PBEsol gives Cu2ZnSiS4 [Pmn21] (+1.5% biaxial strain in the (001) plane, other dimensions held) a strain energy per atom of 4.939 meV per atom and a ⟨σ∥⟩ (tension positive) of 2.911 GPa. PBEsol gives Zn2Cd2S3Te [R3m] a V/N of 24 Å³ per atom. HSE06 predicts that wurtzite magnesium telluride has a computed direct band gap of 3.302 eV. Measurements on MgTe (P63mc) find a band gap of 3.49 eV (β, wurtzite, direct). r2SCAN gives Rb2Mg3SiAs4 [C222] a V/N of 27 Å³ per atom.